Calculated properties

RhCuGe [P4/nmm]; r²SCAN; N(E<sub>F</sub>) 0.14 per eV per atom